First-principles data

## PtCoO2(0001) grown on MgTiO3(0001)
r2SCAN+rVV10 results
remark: this method failed a lab check: work of separation
work of separation: 2.57 J/m²

## Al0.0625Ga0.9375N/Al0.25Ga0.75N on GaN(0001)
HSE06 + spin-orbit coupling results
electron barrier from the first layer into the second: 0.214 eV
calculated first layer's gap: 3.35 eV
calculated second layer's gap: 3.68 eV

## Al alloyed with Ru (T = 700 K)
DFT-r2SCAN results
free energy of segregation to grain boundaries: -0.514 eV
segregation energy at the deepest site: -0.571 eV
volume added per dissolved atom: -7.59 Å³

## Ti2ZrO (Cmmm)
DFT-r2SCAN results
volume: 14.8 Å³/atom

## Cd(0001) on YF3(010) (β-YF3 structure)
r2SCAN+rVV10 results
spacing: 3.01 Å

## Ag(100) grown on YPO4(100), lattice match 2
r2SCAN+rVV10 results
shortest distance across: 2.31 Å
interface dipole: 0.0816 eV

## Fm-3m Ag(111) on Pnma LaBO3(100), fit 2
r2SCAN+rVV10 results
shortest distance across: 2.50 Å
interface dipole: 1.03 eV

## Si/Ge heterojunction on a (001) Ge substrate
HSE06 + spin-orbit coupling results
electron barrier from the first layer into the second: 0.769 eV
hole barrier from the first layer into the second: -0.522 eV
calculated first layer's gap: 0.469 eV
calculated second layer's gap: 0.716 eV
measured: the interface of Si with Ge: conduction band offset 0.23 eV (in size, 298 K, n-Ge on p-Si heterojunction, capacitance-voltage), valence band offset 0.17 eV (Ge's edge is the higher, (100) face, pseudomorphic, strained Si on Ge substrate; derived using calculated deformation potentials, core-level photoemission)

## ScPt(110)/KH(100), lattice match 2
r2SCAN+rVV10 with HSE06 band edges results
remark: this method failed a lab check: a barrier's change between two metals on one substrate
electron barrier: 0.897 eV
hole barrier: 3.61 eV

## Ru/InAlAs2(110) interface
r2SCAN with HSE06 band edges results
remark: this method failed a lab check: a barrier's change between two contacts on one III–V crystal; this method failed a lab check: a barrier's change between two nitrides or other such compounds on Si or Ge
electron barrier: 0.247 eV
hole barrier: 1.11 eV

## amorphous ZrO2 with a LuMo overlayer
DFT-r2SCAN results
remark: a learned potential made the glass
work function of the parted electrode: 3.17 eV
unrelaxed work of separation: 3.96 J/m²

## XeF3(010) grown on TaON(11-1)
r2SCAN+rVV10 results
work of separation: 1.38 J/m²
shortest distance across: 1.90 Å
interface dipole: -0.0397 eV

## NdSe(100) grown on Mg(0001)
r2SCAN+rVV10 results
work of separation: 0.892 J/m²
shortest distance across: 2.89 Å
contact potential: -1.34 eV

## Pd(110)/SiO2(100) (P41212), lattice match 4
r2SCAN+rVV10 with HSE06 band edges results
remark: this method failed a lab check: a barrier's change between two metals on one substrate
electron barrier: 4.35 eV
hole barrier: 3.20 eV
measured: Pd on SiO2 (amorphous): Schottky barrier for electrons 4.2 eV (film)

## ZrY5N6 (C2/m)
DFT-r2SCAN results
energy given off on taking up solid Cu: 0.00 eV per Cu atom
mass that the first step takes up as Cu: 0.0 %

## Fm-3m BaTe(100) on Fm-3m RbBr(100)
r2SCAN+rVV10 results
work of separation: 0.485 J/m²
shortest distance across: 3.45 Å
interface dipole: 0.759 eV